Simulation summary

| Crystal | Space group | System | Theory | Result |
|---|---|---|---|---|
| LaLuBiO2 | C2/m | - | r²SCAN+rVV10, from the Fermi surface | mean free-carrier plasma frequency ωpl 4.36 eV |
| CaGa | Cmcm | - | r²SCAN | density ρ 3.54 g/cc; energy relative to competing phases -4 meV per atom; energy of cohesion 3.00 eV per atom; DOS at EF 0.44 per eV per atom |
| Ag3Ir(CN)6 | C2/m | - | r²SCAN | magnetic moment per atom 0.0 Bohr magnetons per atom |
| Cr4 S3 Se3 | R3, No. 146 | - | r²SCAN | formation energy from the elements -0.9 eV per atom |
| As2 Hf1 K2 Ni1 | P-4m2, No. 115 | - | r²SCAN+rVV10 | density ρ 5.41 g/cc; energy relative to competing phases 83 meV per atom; energy of cohesion 3.93 eV per atom |
| cesium hexaiodozirconate | Fm-3m, No. 225 | - | HSE | theoretical direct gap Eg^dir 2.71 eV |
| B5 Ru2 W1 | P-6m2, No. 187 | - | r²SCAN | density ρ 9.67 g/cc; energy of cohesion 6.72 eV per atom; DOS at EF 0.422 per eV per atom |
| KSr3Cu4 | P-6m2 | - | phonons alone in r²SCAN, at 300 K | electron mean free path λ at 300 K (r2SCAN) 20.2 nm |
| Br2 H1 Lu2 | R-3m, No. 166 | - | r²SCAN+rVV10, for the best-conducting or the mean polarisation | energy of the lowest-lying plasmon mode for the most conducting or the mean polarization 1.08 eV |
| Ac3 Al1 N1 | P4/mbm, No. 127 | - | r²SCAN | theoretical band gap 0.0 eV |
| Br1 In2 La2 | P6_3/mmc, No. 194 | - | r²SCAN+rVV10 | average volume per atom 30 Å³ per atom |
| Al1 C2 Sc2 Zr1 | P6_3/mmc, No. 194 | wavelength: 633, thickness: 10 | GGA-PBEsol | lowest plasma energy ħω_p over all polarisations 0.95 eV; second-highest principal plasma energy divided by the highest 1; reflectance at 633 nm 48 %; plasmonic quality factor −ε1/ε2 at 633 nm 0.00; lightness index L* 71; color coordinate a* 4 |